AlN, germanium replacing aluminum neighboring zirconium replacing aluminum (Ge_Al–Zr_Al), charge -1, spin 1/2, about Cs symmetry, nucleus: N with 3 Al at 1.88 to 1.90 Å and 1 Ge at 1.98 Å, 4.09 Å from the atom with the most spin, mean of 2 alike | r2SCAN on HSE06 geometries (remark: in a test radical the isotropic part was over 25% off the all-electron value) | isotropic ¹⁴N hyperfine coupling a 11.4 MHz | axial ¹⁴N hyperfine coupling b (A∥ = a + 2b) 1.20 MHz